| Crystal | Space group | Case | Theory | Result |
|---|---|---|---|---|
| TaRu2 | I41/amd | (001) surface, 18.0 Å film | BEEF-vdW | theoretical band gap 0.00 eV |
| Ni2AuSn4 | R-3m | (11-20) surface, 6.3 Å film | BEEF-vdW | DOS near EF (about ±0.2 eV) 0.613 states/eV per atom |